{"compound": "WN(0001)/Zr5Al3C(0001) interface, fit 3", "method": "r²SCAN+rVV10", "work of separation [J/m^2]": 4.89, "closest atomic contact across the interface [angstrom]": 2.57, "contact potential [eV]": 1.20}
{"compound": "Cu(111)/BAs(111)A interface, fit 2", "method": "r²SCAN+rVV10", "remark": "this method failed a lab check: work of separation", "work of separation [J/m^2]": 2.39}
{"compound": "ZnO(10-10)/As2Te3(100)", "method": "r²SCAN+rVV10 with HSE06 band edges", "valence band offset Ev(ZnO) − Ev(As2Te3) [eV]": -1.51, "conduction band offset Ec(ZnO) − Ec(As2Te3) [eV]": 0.351}
{"compound": "La0.6P0.4O1.16N0.5/4H-SiC interface", "method": "dielectric-dependent PBE0", "remark": "a learned potential made the glass", "theoretical insulator band gap [eV]": 5.10}
{"compound": "Ni(100)/NaCl(100) interface", "method": "r²SCAN+rVV10", "closest atomic contact across the interface [angstrom]": 2.77, "interfacial dipole energy [eV]": 2.12}
{"compound": "KBr(100)/FeSe2(010) interface", "method": "r²SCAN+rVV10", "work of separation [J/m^2]": 0.319, "closest atomic contact across the interface [angstrom]": 3.11, "interfacial dipole energy [eV]": -1.35}
{"compound": "BaMoO3(110)/1T'-MoTe2(001) interface", "method": "r²SCAN+rVV10", "work of separation [J/m^2]": 0.436, "closest atomic contact across the interface [angstrom]": 2.86, "contact potential [eV]": -1.19}
{"compound": "SrMoO4(001)/SrWO4(001)", "method": "r²SCAN+rVV10 with HSE06 band edges", "valence band offset Ev(SrMoO4) − Ev(SrWO4) [eV]": 0.0580, "conduction band offset Ec(SrMoO4) − Ec(SrWO4) [eV]": -0.709}
{"compound": "NaF(100)/Ba2ZrS4(001)", "method": "r²SCAN+rVV10 with HSE06 band edges", "valence band offset Ev(NaF) − Ev(Ba2ZrS4) [eV]": -4.29, "conduction band offset Ec(NaF) − Ec(Ba2ZrS4) [eV]": 3.18}
{"compound": "Na3CuTa4O12", "space_group": "P42/nmc", "method": "HSE06", "theoretical Eg (direct) [eV]": 1.25, "theoretical energy gap including spin-orbit interaction [eV]": 1.18}
{"compound": "Fm-3m K2Te(111) on Pm-3m KMnF3(111), fit 2", "method": "r²SCAN+rVV10 with HSE06 band edges", "valence band offset Ev(K2Te) − Ev(KMnF3) [eV]": 2.10, "conduction band offset Ec(K2Te) − Ec(KMnF3) [eV]": -0.191}
{"compound": "CaPt gate electrode on ZrO2", "method": "r²SCAN with HSE06 band edges", "remark": "a learned potential made the glass; doubtful", "p-type barrier height [eV]": 4.28}